DFT results

## Si-I, tantalum interstitial, charge +1, spin 1, about C3v symmetry, nucleus: Si with 4 Si at 2.34 to 2.46 Å and 1 Ta at 2.81 Å, 2.81 Å from the atom with the most spin, mean of 3 alike
DD-PBE0 on HSE06 geometries results
remark: the ground state is unsure; sensitive to the k-mesh; the isotropic part lacks core polarization
²⁹Si isotropic hyperfine coupling constant: 1.29 MHz
axial spin-dipolar term b of the ²⁹Si A-tensor (A∥ = a_iso + 2b): -2.17 MHz

## 4H-SiC in P63mc, Si on C's site next to interstitial H, 4H polytype, charge 0, spin 1/2, on the hexagonal site of C, about Cs symmetry, nucleus: Si with 3 C at 1.85 to 1.88 Å and 1 Si at 2.19 Å, 3.81 Å from the atom with the most spin
HSE06 hybrid DFT results
remark: this charge is never the stable one; the isotropic part lacks core polarization
²⁹Si isotropic hyperfine coupling constant: -139 MHz
axial spin-dipolar term b of the ²⁹Si A-tensor (A∥ = a_iso + 2b): -23.1 MHz